| crystal | case | functional | remark | result |
|---|---|---|---|---|
| clean TiN(100) | reaction C2H5S* → C2H4 + S* + H* at a full inhibitor layer of ethanethiol (bound by EtSH → C2H5S* + ½ H2; 5.0 per nm²), A = 1.78 nm² per cell | r²SCAN+rVV10 | this method missed its lab check on layers' densities and losses | barrier height 2.20 eV; heat of reaction at the DFT energy level (ΔE), to adsorbed products 2.00 eV; ΔE_rxn (separated products) 2.05 eV; byproduct desorption energy, E_des 0.05 eV |
| amorphous HfO2 surface with an OH density of 6.7 nm⁻² | reaction [C6H6N]* + Hf(OiPr)4 → OiPr* + [C6H6N]Hf(OiPr)3 (Hf(OiPr)4 = tetraisopropoxohafnium) at a full inhibitor layer of aniline (bound by aniline + OH* → C6H6N* + H2O; 4.2 per nm²), less one molecule per cell,, at a gas pressure of 10 Pa, in a 1.19 nm² simulation cell | transition-state theory on r²SCAN+rVV10 | not checked against measurements; crowded by its periodic images; from a constrained structure, not a true saddle; in the adsorbed product the ligand only bridges to the surface; one patch of a glass that a learned potential made; the separated products may be too high; with estimated vibrations | log10 of the site-normalized net reaction rate in s⁻¹ at 150 °C, with competing channels neglected -1.6; log10 of the site-normalized net reaction rate in s⁻¹ at 250 °C, with competing channels neglected -2.6; log10 of the site-normalized net reaction rate in s⁻¹ at 350 °C, with competing channels neglected -3.3 |